When a free-standing (111) slab of polar orthorhombic (Pca21) HfO₂ with 5 cation layers (polar axis along c, under +1.5% biaxial strain, 1 OH⁻ adsorbed on the positive surface and 1 H⁺ on the negative surface per 46 Å² cell) is calculated with r²SCAN+rVV10 (remark: not checked against measurements), the mean cation Bader charge in cation layer 1 (counted from the polarization's positive face) is 2.64 e, the mean cation Bader charge in cation layer 2 (counted from the polarization's positive face) is 2.67 e, the mean cation Bader charge in cation layer 3 (counted from the polarization's positive face) is 2.67 e, the mean cation Bader charge in cation layer 4 (counted from the polarization's positive face) is 2.67 e and the mean cation Bader charge in cation layer 5 (counted from the polarization's positive face) is 2.64 e.

When a free-standing Hf₀.₅Zr₀.₅O₂ slab (parent phase: tetragonal P42/nmc, orientation: (101), cation layers: 5) (indexed on a 3.6 × 3.6 × 5.2 Å cell, Hf and Zr in alternate planes, in-plane lattice relaxed, with areas as cut, bare) is calculated with r²SCAN+rVV10 (remark: not checked against measurements), the mean cation Bader charge in cation layer 1 (counted from the face with the higher vacuum level) is 2.68 e, the mean cation Bader charge in cation layer 2 (counted from the face with the higher vacuum level) is 2.68 e, the mean cation Bader charge in cation layer 3 (counted from the face with the higher vacuum level) is 2.68 e, the mean cation Bader charge in cation layer 4 (counted from the face with the higher vacuum level) is 2.68 e and the mean cation Bader charge in cation layer 5 (counted from the face with the higher vacuum level) is 2.68 e.

When an M-phase (P21/c) ZrO₂ (1̄01) film with 3 layers of metal ions and vacuum on both sides (before adsorption) is calculated with r²SCAN+rVV10 (remark: not checked against measurements; the film left that phase as it relaxed, and what it became depends on the search), the mean cation Bader charge in cation layer 1 (counted from the surface, mean of both faces) is 2.60 e and the mean cation Bader charge in cation layer 2 (counted from the surface, mean of both faces) is 2.65 e.